Calculated properties

| Crystal | Symmetry | Theory | ΔH$_{mix}$ relative to FrTlBr$_{2}$ (R$\bar{3}$m) and FrTlI$_{2}$ (R$\bar{3}$m) [meV per atom] |
|---|---|---|---|
| Fr$_{2}$Tl$_{2}$I$_{3}$Br | #6 | HSE06 | 4.407 |